missing O atom near the interface of amorphous SiO2 with amorphous InGaZnO4, atomistic model 2, 6.6 angstroms inside the InGaZnO4 (amorphous) from interface 1
functional: DFT-r2SCAN
remark: one site in one model; shallow levels aren't counted; the defect moves or rebonds away from this site; a lower structure may be missing
stable charge state q for any EF in the a-InGaZnO4 gap: 2 e

oxygen-vacancy–hydrogen complex near the interface of an amorphous HfO2 film on amorphous InGaZnO4, 0.8 angstroms inside the InGaZnO4 (amorphous) from interface 1
functional: HISS
remark: one site in one model; shallow levels aren't counted; the passivant doesn't stay bonded at the defect; includes a wider rearrangement of the stack
stable charge state q for any EF in the a-InGaZnO4 gap: 3 e

oxygen-vacancy–hydrogen complex near the interface of an amorphous Al2O3 film on amorphous InGaZnO4, 0.4 angstroms inside the Al2O3 (amorphous) from interface 2
functional: TASK
remark: one site in one model; shallow levels aren't counted; the passivant doesn't stay bonded at the defect; the defect moves or rebonds away from this site; its depth differs with its charge
stable charge state q for any EF in the a-InGaZnO4 gap: 3 e